Computed values

HSE06 on r2SCAN geometries run on a-InGaZnO4 at a low density of 5.53 g/cm³, In atom (bonded to 5 O; 3.08 Å from the defect) at an O vacancy (charge +2; the missing O was bonded to 3 In and 1 Ga; nearest metals Ga at 2.1 Å, In at 2.4 Å, In at 2.4 Å, In at 2.6 Å and In at 3.1 Å) (remark: such values missed their lab check, which had only other elements; a learned potential made the glass) finished: C_Q (e²qQ/h) of ¹¹⁵In = -230 MHz